Calculated properties

When Ag1 Hg1 I1 S1 (Pmma, #51) (+0.8% (001) biaxial strain) is calculated with SCAN, the hole mass (harmonic mean over directions) is 1.363 m_e and the mean in-plane stress, positive in tension is 0.318 GPa.
We ran r2SCAN on F3 Sc1 (P6_3/mmc, #194) and found that its hole mass (harmonic mean over directions) is 2.142 m_e.
When Br3 Sc1 (P6_3/m, #176) is calculated with PBEsol+SOC, the hole mass (harmonic mean over directions) is 0.669 m_e.
When C3H6N8 (P-1, #2) (under 0.5 GPa pressure) is calculated with LDA, the hole mass (harmonic mean over directions) is 2.671 m_e.